DFT results

DFT-r2SCAN gives a neutral C vacancy (site 1 of 3) in TaNb₃C₃ (tantalum niobium carbide) (#160) (biaxially strained by +1.5% in the (0001) plane (ordered-cell indices), supercell of 28 atoms) a density of states within about 0.4 eV of the Fermi level of 0.434 states/eV per atom.